Simulation summary

compound & symmetry & theory & result \\
\hline
BaAuIn4 & Cmcm & r2SCAN & ⟨V_Bader⟩(Ba) 27.2 Å³; ⟨V_Bader⟩(Au) 27.1 Å³; ⟨V_Bader⟩(In) 26.8 Å³ \\
C7H4O2ClF & P-1 & r2SCAN+rVV10 & ⟨V_Bader⟩(C) 9.1 Å³; ⟨V_Bader⟩(H) 4.6 Å³; ⟨V_Bader⟩(O) 16.2 Å³; ⟨V_Bader⟩(Cl) 27.9 Å³; ⟨V_Bader⟩(F) 15.4 Å³ \\
MnCu14Al & Amm2 & r2SCAN & ⟨V_Bader⟩(Mn) 11.7 Å³; ⟨V_Bader⟩(Cu) 12.1 Å³; ⟨V_Bader⟩(Al) 7.7 Å³ \\
Mg4RhSn2 & Cmmm & r2SCAN & ⟨V_Bader⟩(Mg) 7.7 Å³; ⟨V_Bader⟩(Rh) 35.3 Å³; ⟨V_Bader⟩(Sn) 40.6 Å³ \\
V3Ni2Rh3 & Immm & r2SCAN & ⟨V_Bader⟩(V) 9.5 Å³; ⟨V_Bader⟩(Ni) 11.8 Å³; ⟨V_Bader⟩(Rh) 16.6 Å³ \\
La4NiCo3O12 & P-1 & r2SCAN+U & ⟨V_Bader⟩(La) 17.0 Å³; ⟨V_Bader⟩(Ni) 7.8 Å³; ⟨V_Bader⟩(Co) 7.0 Å³; ⟨V_Bader⟩(O) 11.1 Å³ \\
NaPtPaS3 & Cmcm & r2SCAN & ⟨V_Bader⟩(Na) 10.0 Å³; ⟨V_Bader⟩(Pt) 21.3 Å³; ⟨V_Bader⟩(Pa) 18.4 Å³; ⟨V_Bader⟩(S) 26.5 Å³ \\
La2CoNi & R3m & r2SCAN+rVV10 & ⟨V_Bader⟩(La) 32.8 Å³; ⟨V_Bader⟩(Co) 18.7 Å³; ⟨V_Bader⟩(Ni) 17.9 Å³ \\
FrCoF4 & P-1 & r2SCAN+U & ⟨V_Bader⟩(Fr) 40.0 Å³; ⟨V_Bader⟩(Co) 7.3 Å³; ⟨V_Bader⟩(F) 15.5 Å³ \\
Cs3ReO5 & Cmcm & r2SCAN & ⟨V_Bader⟩(Cs) 33.9 Å³; ⟨V_Bader⟩(Re) 10.2 Å³; ⟨V_Bader⟩(O) 16.6 Å³ \\
LaYRh & P2_1/c & r2SCAN & ⟨V_Bader⟩(La) 28.8 Å³; ⟨V_Bader⟩(Y) 23.4 Å³; ⟨V_Bader⟩(Rh) 38.9 Å³ \\
HfZrAu & I4mm & r2SCAN & ⟨V_Bader⟩(Hf) 17.9 Å³; ⟨V_Bader⟩(Zr) 17.4 Å³; ⟨V_Bader⟩(Au) 25.3 Å³ \\
Ba8PdBi5 & I-4 & r2SCAN+rVV10 & ⟨V_Bader⟩(Ba) 31.1 Å³; ⟨V_Bader⟩(Pd) 44.5 Å³; ⟨V_Bader⟩(Bi) 56.4 Å³ \\
ScMgPtAu & F-43m & r2SCAN & ⟨V_Bader⟩(Sc) 10.2 Å³; ⟨V_Bader⟩(Mg) 5.6 Å³; ⟨V_Bader⟩(Pt) 27.9 Å³; ⟨V_Bader⟩(Au) 26.4 Å³ \\
MnPd5Zn2 & I4/mmm & r2SCAN & ⟨V_Bader⟩(Mn) 11.3 Å³; ⟨V_Bader⟩(Pd) 16.5 Å³; ⟨V_Bader⟩(Zn) 10.8 Å³ \\
CaMg6Zn6 & P6/mmm & r2SCAN & ⟨V_Bader⟩(Ca) 15.2 Å³; ⟨V_Bader⟩(Mg) 8.7 Å³; ⟨V_Bader⟩(Zn) 28.6 Å³ \\
K3Ra2AmO6 & C2/m & r2SCAN & ⟨V_Bader⟩(K) 20.9 Å³; ⟨V_Bader⟩(Ra) 28.9 Å³; ⟨V_Bader⟩(Am) 15.0 Å³; ⟨V_Bader⟩(O) 17.4 Å³ \\
C24H20AsI & I-4 & r2SCAN+rVV10 & ⟨V_Bader⟩(C) 11.5 Å³; ⟨V_Bader⟩(H) 6.3 Å³; ⟨V_Bader⟩(As) 12.9 Å³; ⟨V_Bader⟩(I) 62.9 Å³ \\
C8H11N3O4Zn & P-1 & r2SCAN+rVV10 & ⟨V_Bader⟩(Zn) 9.5 Å³; ⟨V_Bader⟩(C) 8.5 Å³; ⟨V_Bader⟩(O) 15.5 Å³; ⟨V_Bader⟩(N) 15.3 Å³; ⟨V_Bader⟩(H) 5.6 Å³ \\
CsKPbSe2 & C2/m & r2SCAN+rVV10 & ⟨V_Bader⟩(Cs) 41.0 Å³; ⟨V_Bader⟩(K) 23.4 Å³; ⟨V_Bader⟩(Pb) 36.3 Å³; ⟨V_Bader⟩(Se) 44.8 Å³ \\
Pd4Ag3Ga & I4/mmm & r2SCAN & ⟨V_Bader⟩(Pd) 16.5 Å³; ⟨V_Bader⟩(Ag) 15.6 Å³; ⟨V_Bader⟩(Ga) 12.3 Å³ \\
TcI4 & P2/c & r2SCAN+rVV10 & ⟨V_Bader⟩(Tc) 16.0 Å³; ⟨V_Bader⟩(I) 41.3 Å³ \\
Sc8CoCu2 & C2/m & r2SCAN & ⟨V_Bader⟩(Sc) 14.5 Å³; ⟨V_Bader⟩(Co) 37.6 Å³; ⟨V_Bader⟩(Cu) 33.4 Å³ \\
Na3Cr2PuS6 & C2/m & r2SCAN & ⟨V_Bader⟩(Na) 9.2 Å³; ⟨V_Bader⟩(Cr) 10.2 Å³; ⟨V_Bader⟩(Pu) 19.5 Å³; ⟨V_Bader⟩(S) 28.3 Å³ \\
Ca4OCl6 & P6_3mc & r2SCAN & ⟨V_Bader⟩(Ca) 13.1 Å³; ⟨V_Bader⟩(O) 15.5 Å³; ⟨V_Bader⟩(Cl) 29.1 Å³ \\
Rb2Co3Se4 & Fmmm & r2SCAN+rVV10 & ⟨V_Bader⟩(Rb) 26.5 Å³; ⟨V_Bader⟩(Co) 14.6 Å³; ⟨V_Bader⟩(Se) 29.1 Å³ \\
Ba2Mg3Al & R-3m & r2SCAN & ⟨V_Bader⟩(Ba) 32.1 Å³; ⟨V_Bader⟩(Mg) 26.2 Å³; ⟨V_Bader⟩(Al) 47.2 Å³ \\
Ag3Sc3ZrSe8 & R-3m & r2SCAN & ⟨V_Bader⟩(Ag) 19.6 Å³; ⟨V_Bader⟩(Sc) 10.8 Å³; ⟨V_Bader⟩(Zr) 13.4 Å³; ⟨V_Bader⟩(Se) 30.5 Å³ \\
ScZr11 & P6/mmm & r2SCAN & ⟨V_Bader⟩(Sc) 14.2 Å³; ⟨V_Bader⟩(Zr) 24.2 Å³ \\
Cu5AgAl6 & P2/m & r2SCAN & ⟨V_Bader⟩(Cu) 16.6 Å³; ⟨V_Bader⟩(Ag) 21.2 Å³; ⟨V_Bader⟩(Al) 9.8 Å³ \\
TlAg2CdCl8 & P2/m & r2SCAN+rVV10 & ⟨V_Bader⟩(Tl) 18.1 Å³; ⟨V_Bader⟩(Ag) 17.9 Å³; ⟨V_Bader⟩(Cd) 15.9 Å³; ⟨V_Bader⟩(Cl) 28.5 Å³ \\
TlIn2AcBr6 & R3 & r2SCAN+rVV10 & ⟨V_Bader⟩(Tl) 33.2 Å³; ⟨V_Bader⟩(In) 32.7 Å³; ⟨V_Bader⟩(Ac) 26.8 Å³; ⟨V_Bader⟩(Br) 39.0 Å³ \\